{"compound": "rhombohedral SiNH6F", "space_group": "R3m, #160", "method": "r2SCAN+D3(BJ)", "lowest optical phonon at the zone centre (negative if imaginary) [cm⁻¹]": -238.9}
{"compound": "cubic Ga3Sn", "space_group": "Pm-3m, #221", "method": "MS-B86bl", "remark": "doubtful", "density of states within about 0.2 eV of the Fermi level [states/eV per atom]": 0.358, "mean Fermi velocity [10⁵ m/s]": 13.51}
{"compound": "orthorhombic ZrTaW2Si2", "space_group": "Fmm2, #42", "method": "PET-OMat-S (machine-learned potential)", "bulk modulus [GPa]": 214}
{"compound": "trigonal TiSi4TaC6", "space_group": "P3m1, #156", "system": "-1.2% (10-10) biaxial strain", "method": "PET-OMAD-S (machine-learned potential)", "volume [Å³/atom]": 11.2}
{"compound": "tetragonal Sc3Zr", "space_group": "P4/mmm, #123", "method": "PET-OMat-S (machine-learned potential)", "shear modulus (Hill average) [GPa]": 22.55, "Young's modulus (Hill average) [GPa]": 59.75, "elastic constant C11 [GPa]": 96.16, "elastic constant C12 [GPa]": 27.79, "elastic constant C13 [GPa]": 47.54, "elastic constant C33 [GPa]": 74.06}
{"compound": "rhombohedral ordered CoPSe0.25S0.75", "space_group": "R3, #146", "method": "HSE06", "remark": "doubtful: it includes the strain energy of another functional's geometry", "energy of mixing from CoPS and CoPSe in the P213 structure [meV/atom]": 11.31}
{"compound": "trigonal TiPdTe4", "space_group": "P-3m1, #164", "system": "cell parameters taken from PtPdTe4", "method": "WC", "magnetic moment [μB/atom]": 0.07}
{"compound": "tetragonal WO3", "space_group": "P4/ncc, #130", "system": "(001) biaxial strain, ε∥ = +2%, ε⊥ = 0", "method": "HSE06", "highest zone-centre vibration of the computed cell [cm⁻¹]": 1077, "energy relative to the unstrained cell [meV/atom]": 11.31, "mean in-plane stress, positive in tension [GPa]": 8.181}
{"compound": "CsNO3", "space_group": "Pmmn", "method": "HSE06", "calculated smallest direct gap [eV]": 5.217}
{"compound": "tetragonal Cs2SeI4", "space_group": "I4/mmm, #139", "method": "HSE06", "lowest optical phonon at the zone centre (negative if imaginary) [cm⁻¹]": 18.04}
{"compound": "tetragonal ordered Hg0.2Zn0.8S", "space_group": "I-4, #82", "system": "+0.8% (001) biaxial strain", "method": "r²SCAN", "energy relative to the unstrained cell [meV/atom]": 0.673, "mean in-plane stress, positive in tension [GPa]": 0.646}
{"compound": "rhombohedral Pb2CdSnTe4", "space_group": "R3m, #160", "system": "uniaxial strain ε = -1% along [0001]", "method": "PBEsol", "remark": "doubtful: the gap is so narrow that the bands may be crossed or inverted", "calculated band gap [eV]": 0.14}
{"compound": "hexagonal Ag3Au", "space_group": "P63/mmc, #194", "method": "PET-OMAD-S (machine-learned potential)", "formation energy [eV/atom]": -0.03}
{"compound": "orthorhombic Ag2In", "space_group": "Cmcm, #63", "system": "-0.75% (001) biaxial strain", "method": "SevenNet-0 (machine-learned potential)", "remark": "without LO-TO splitting", "highest zone-center phonon [cm-1]": 128}
{"compound": "tetragonal RhPdCu6", "space_group": "P4/mmm, #123", "method": "PBEsol", "volume [Å³/atom]": 12.1}
{"compound": "tetragonal Mn2CuGe", "space_group": "P4/mmm, #123", "method": "MACE-MPA-0 (machine-learned potential)", "bulk modulus [GPa]": 128}
{"compound": "rhombohedral ordered Cd0.25Zn0.75O", "space_group": "R3m, #160", "method": "r2SCAN+D3(BJ)-ATM", "formation energy [eV/atom]": -1.48}
{"compound": "rhombohedral CaNbP2", "space_group": "R-3m, #166", "method": "HSE06", "calculated band gap [eV]": 0.00}
{"compound": "orthorhombic Ba2Sb2O7", "space_group": "Imma, #74", "method": "SevenNet-l3i5 (machine-learned potential)", "volume [Å³/atom]": 15.4}
{"compound": "trigonal BaSi2", "space_group": "P-3m1", "system": "-2.4% uniaxial strain along [11-20], other dimensions held", "method": "PBEsol", "density of states within about 0.2 eV of the Fermi level [states/eV per atom]": 0.358, "mean Fermi velocity [10⁵ m/s]": 5.953, "Drude plasma energy (mean over directions) [eV]": 4.075, "resistivity times mean free path, ρλ (mean over directions) [10⁻¹⁶ Ω m²]": 20.55, "energy relative to the unstrained cell [meV/atom]": 5.905, "uniaxial stress, positive in tension [GPa]": -3.289}
{"compound": "trigonal Ga2Al4N5P", "space_group": "P3m1, #156", "system": "+0.75% (11-20) biaxial strain", "method": "r²SCAN", "lowest optical phonon at the zone centre (negative if imaginary) [cm⁻¹]": 74.67}
{"compound": "rhombohedral ordered Mg0.25Hg0.25Zn0.5S", "space_group": "R3m, #160", "system": "(0001) biaxial strain, ε∥ = +2.4%, ε⊥ = 0", "method": "HSE06", "mean distance to the nearest neighbour [Å]": 2.421, "shortest distance from Mg to its first shell of neighbours [Å]": 2.475, "longest distance from Mg to its first shell of neighbours [Å]": 2.479}
{"compound": "orthorhombic Li3Bi", "space_group": "Immm, #71", "method": "PET-OMAD-S (machine-learned potential)", "bulk modulus [GPa]": 28}
{"compound": "trigonal ordered Cd1.5Hg0.5MnTe3", "space_group": "P3m1, #156", "method": "LDA", "remark": "not the ground state", "largest spin moment on one atom [μB]": 4.594}
{"compound": "trigonal ordered ZrS1.5Te0.5", "space_group": "P3m1, #156", "method": "LDA", "density of states within about 0.2 eV of the Fermi level [states/eV per atom]": 0.251}
{"compound": "monoclinic VGe2I6", "space_group": "C2/m, #12", "method": "r2SCAN+rVV10", "formation energy [eV/atom]": -0.76}
{"compound": "rhombohedral KClF2", "space_group": "R-3m, #166", "method": "r²SCAN", "remark": "without LO-TO splitting", "highest zone-center phonon [cm-1]": 462}
{"compound": "rhombohedral Ba2AuCu", "space_group": "R3m, #160", "method": "optB88-vdW", "remark": "without LO-TO splitting", "highest zone-center phonon [cm-1]": 140}
{"compound": "triclinic SnPbGeCSi8", "space_group": "P1, #1", "method": "HSE06", "energy of mixing from SnPbGe2Si8 and SnPbC2Si8 in the P1 structure [meV/atom]": 22.14}
{"compound": "hexagonal TaSnSe2", "space_group": "P-6m2, #187", "system": "uniaxial strain ε = -2.25% along [1-100]", "method": "HSE06", "remark": "without LO-TO splitting", "highest zone-center phonon [cm-1]": 294}
{"compound": "tetragonal MgRuAs", "space_group": "P4/nmm, #129", "method": "HSEsol", "density of states within about 0.2 eV of the Fermi level [states/eV per atom]": 0.458}
{"compound": "tetragonal Ag4SnSb", "space_group": "P4mm, #99", "method": "OFR2", "formation energy [eV/atom]": 0.04}